{"formula": "Ca3SnTe4", "sg": "Pm-3m", "case": "element: Ca", "xc": "r2SCAN meta-GGA", "avg. screening shift (Ca 2p3/2) [eV]": 1.04}